Calculated properties

Within LDA, V2RhPt in P4/mmm, no. 123 is found to have a density of electronic states g(E) within roughly 0.4 eV on either side of the Fermi level of 0.924 states/eV per atom.